Computed values

1. nitrogen substituting for oxygen in amorphous InGaZnO4 generated with a cooling rate of 3 K/ps, threefold O site in the pristine host, with Ga at 1.84 Å and In at 2.06 and 2.12 Å: HSE06 (remark: a learned potential made the glass; not checked against measurements, and a related check on crystals missed; a single hole may be bound too weakly; one site in one model) (+1/0) thermodynamic transition level below the conduction band edge 1.13 eV, (0/-1) thermodynamic transition level below the conduction band edge 0.88 eV, (+1/0) thermodynamic transition level above the valence band edge 1.52 eV, (0/-1) thermodynamic transition level above the valence band edge 1.78 eV